First-principles data

SevenNet-l3i5 (machine-learned potential) gives Li4Mg2AuGa [R3m] an elastic constant C44 of 10.49 GPa.
In the lab, Al2O3 (R-3c) shows a C44 of 146 GPa (sapphire, 293 K), a Poisson's ratio of 0.23 (α), a longitudinal speed of sound of 10.7 km/s (ceramic, hot-pressed, density 3.92 g/cm3, ultrasonic velocity), a transverse speed of sound of 6.373 km/s (polycrystal, Lucalox) and a Debye temperature of 1025.7 K (α-Al2O3 (trigonal), single crystal, 300 K, from elastic constants, from Hill average moduli, resonance). r2SCAN+rVV10 predicts that sapphire (aluminum(III) oxide) has an elastic constant C44 of 152.9 GPa, a Poisson's ratio (Hill average) of 0.235, a longitudinal speed of sound in a polycrystal of 10.97 km/s, a transverse speed of sound in a polycrystal of 6.456 km/s and an elastic Debye temperature of 1046 K.
PET-MAD-S 1.6 (machine-learned potential) predicts that Cu6Zn intermetallic [No. 166] has an elastic constant C44 of 43.82 GPa, a Poisson's ratio (Hill average) of 0.327, a longitudinal speed of sound in a polycrystal of 4.648 km/s, a transverse speed of sound in a polycrystal of 2.355 km/s and an elastic Debye temperature of 345.5 K.
PET-OMat-S+D3(BJ) (machine-learned potential) gives BiSbSeTe2 [No. 160] an elastic constant C44 of 31.30 GPa and a Poisson's ratio (Hill average) of 0.285.
PET-OMat-S (machine-learned potential) gives B2NP [No. 160] an elastic constant C44 of 184.0 GPa.
PET-OMat-S (machine-learned potential) predicts that InAlPAs [No. 156] has an elastic constant C44 of 27.93 GPa, a Poisson's ratio (Hill average) of 0.275, a longitudinal speed of sound in a polycrystal of 5.047 km/s, a transverse speed of sound in a polycrystal of 2.813 km/s and an elastic Debye temperature of 319.3 K.
MACE-MPA-0+D3(BJ) (machine-learned potential) gives InAlO3 (indium aluminum oxide) [No. 161] an elastic constant C44 of 91.21 GPa.
PET-OMat-S (machine-learned potential) predicts that HfWFe4 intermetallic [No. 186] has an elastic constant C44 of 60.72 GPa.
Stillinger-Weber (force field) gives Cd2Zn3S3Te2 [No. 160] an elastic constant C44 of 27.19 GPa, a Poisson's ratio (Hill average) of 0.318, a longitudinal speed of sound in a polycrystal of 4.922 km/s, a transverse speed of sound in a polycrystal of 2.542 km/s and an elastic Debye temperature of 289.8 K.
SevenNet-l3i5 (machine-learned potential) predicts that Al4P3As [No. 160] has an elastic constant C44 of 33.51 GPa, a Poisson's ratio (Hill average) of 0.295, a Vickers hardness (empirical estimate) of 5.861 GPa, a longitudinal speed of sound in a polycrystal of 7.070 km/s, a transverse speed of sound in a polycrystal of 3.809 km/s and an elastic Debye temperature of 456.0 K.
As measured, Lu2O3 (Ia-3) has a Poisson's ratio of 0.287 (293 K). As measured, Lu2O3 (Mn2O3 type, Ia-3) has a longitudinal speed of sound of 5.073 km/s (polycrystal, 293 K, 96% dense, resonance), a transverse speed of sound of 2.772 km/s (polycrystal, 293 K, 96% dense, resonance) and a Debye temperature of 376.1 K (polycrystal, 293 K, from elastic constants, 96% dense). MACE-MPA-0+D3(BJ) (machine-learned potential) gives lutetium sesquioxide [No. 167] an elastic constant C44 of 84.90 GPa, a Poisson's ratio (Hill average) of 0.287, a longitudinal speed of sound in a polycrystal of 5.255 km/s, a transverse speed of sound in a polycrystal of 2.872 km/s and an elastic Debye temperature of 402.1 K.
r2SCAN+D3(BJ) predicts that Hg2Zn2Se2TeS [R3m] has an elastic constant C44 of 16.61 GPa, a highest zone-centre vibration of the computed cell of 276.9 cm⁻¹, a Poisson's ratio (Hill average) of 0.350, a longitudinal speed of sound in a polycrystal of 3.474 km/s, a transverse speed of sound in a polycrystal of 1.669 km/s and an elastic Debye temperature of 188.1 K.
DFT-PBEsol predicts that Ga3SbS4 [I4/mmm] has an elastic constant C44 of 18.05 GPa.
EAM (force field) predicts that TiW4 intermetallic [No. 166] has an elastic constant C44 of 117.4 GPa.
PET-OMAD-S (machine-learned potential) gives Ta3Nb2VN6 (tantalum niobium vanadium nitride) [No. 150] an elastic constant C44 of 187.9 GPa, a highest zone-centre vibration of the computed cell of 691.6 cm⁻¹ and an energy of mixing from TaNbN2 and TaVN2 in the P321 structure of -4.431 meV/atom.
MACE-MPA-0 (machine-learned potential) gives ZnAlGaSe4 [I-4] an elastic constant C44 of 33.76 GPa, a highest zone-centre vibration of the computed cell of 336.6 cm⁻¹, an energy of mixing from ZnAl2Se4 and ZnGa2Se4 in the I-4 structure of 1.554 meV/atom, a Poisson's ratio (Hill average) of 0.257, a longitudinal speed of sound in a polycrystal of 4.044 km/s and a transverse speed of sound in a polycrystal of 2.311 km/s.
DFT (LDA) predicts that PbSn2SSe2 [P3m1] has an elastic constant C44 of 55.49 GPa and a Poisson's ratio (Hill average) of 0.253.
MACE-MPA-0 (machine-learned potential) predicts that Ti2AlGaO6 (titanium aluminum gallium oxide) [No. 146] has an elastic constant C44 of 63.50 GPa, a highest zone-centre vibration of the computed cell of 587.5 cm⁻¹, an energy of mixing from AlGa3O6 and Ti3AlO6 in the R3 structure of 66.38 meV/atom, a Poisson's ratio (Hill average) of 0.332, a longitudinal speed of sound in a polycrystal of 7.568 km/s and a transverse speed of sound in a polycrystal of 3.795 km/s.
SevenNet-0 (machine-learned potential) gives ScGa3O6 (scandium gallium oxide) [No. 146] an elastic constant C44 of 63.97 GPa, a highest zone-centre vibration of the computed cell of 639.5 cm⁻¹, a Poisson's ratio (Hill average) of 0.331, a longitudinal speed of sound in a polycrystal of 7.210 km/s, a transverse speed of sound in a polycrystal of 3.622 km/s and an elastic Debye temperature of 551.9 K.
PET-OMat-S (machine-learned potential) predicts that Hf2RuNi intermetallic [No. 123] has an elastic constant C44 of 58.58 GPa.
SevenNet-0 (machine-learned potential) gives LaSi2TaO8 [No. 119] an elastic constant C44 of 44.01 GPa.
SevenNet-0 (machine-learned potential) predicts that FeCoNi intermetallic [No. 107] (remark: doubtful: it relaxed to a cell whose proportions differ from the given one's by over 8%) has an elastic constant C44 of 65.51 GPa.
EAM (force field) predicts that CoPtNi intermetallic [No. 129] has an elastic constant C44 of 93.17 GPa, a Poisson's ratio (Hill average) of 0.366, a longitudinal speed of sound in a polycrystal of 4.309 km/s, a transverse speed of sound in a polycrystal of 1.979 km/s and an elastic Debye temperature of 289.8 K.
DFT (LDA) gives WOSe [No. 187] (remark: doubtful) an elastic constant C44 of 12.83 GPa and a Poisson's ratio (Hill average) of 0.346.